{"compound": "BiCu4Ag2AsSe8", "space_group": "Amm2, no. 38", "method": "rVV10", "formation energy [eV/atom]": -0.10}
{"compound": "PtAl3", "space_group": "Pnma", "method": "MACE-MPA-0 (machine-learned potential)", "formation energy [eV/atom]": -0.66}
{"compound": "Zn2Sn2BiAsSb2", "space_group": "P1", "method": "DFT (PBEsol)", "formation energy [eV/atom]": -0.01}
{"compound": "Mo2P3As", "space_group": "Cm, no. 8", "method": "r2SCAN meta-GGA", "formation energy [eV/atom]": -0.49}
{"compound": "Nb3Te4", "space_group": "P63/m, no. 176", "method": "PET-OMat-S (machine-learned potential)", "formation energy [eV/atom]": -0.48}
{"compound": "Nb2PtS6", "space_group": "C2/m, no. 12", "system": "2D form, thickness 1 layer", "method": "rev-vdW-DF2", "formation energy [eV/atom]": -0.92}
{"compound": "Y5Bi4Se", "space_group": "I4/m", "method": "vdW-DF-cx", "remark": "doubtful: it includes the strain energy of another functional's geometry", "formation energy [eV/atom]": -1.18}
{"compound": "InAlGa2P2Sb2", "space_group": "P1", "method": "DFT (PBEsol)", "formation energy [eV/atom]": -0.22}
{"compound": "PbPt10GeP2", "space_group": "I4/mmm, no. 139", "method": "HSE06 hybrid DFT", "formation energy [eV/atom]": -0.41}
{"compound": "TaSr2NO3", "space_group": "Cmcm, no. 63", "method": "HSE06 hybrid DFT", "formation energy [eV/atom]": -2.64}
{"compound": "Sn2AuAgSb2", "space_group": "Pca21, no. 29", "method": "PET-MAD-S 1.6 (machine-learned potential)", "formation energy [eV/atom]": 0.03}
{"compound": "Ir6Sc2B", "space_group": "Fm-3m, no. 225", "method": "r2SCAN+SOC", "formation energy [eV/atom]": -0.80}
{"compound": "Pt3Pd3Cr2", "space_group": "Fmmm, no. 69", "method": "MACE-MPA-0 (machine-learned potential)", "formation energy [eV/atom]": -0.19}
{"compound": "MgSrCs2Br6", "space_group": "Fm-3m, no. 225", "method": "DFT (PBEsol)", "formation energy [eV/atom]": -1.96}
{"compound": "AlTlFr2F6", "space_group": "Fm-3m, no. 225", "method": "HSE06 hybrid DFT", "formation energy [eV/atom]": -3.02}
{"compound": "SnSSe", "space_group": "Pmc21, no. 26", "method": "DFT-LDA", "formation energy [eV/atom]": -0.43}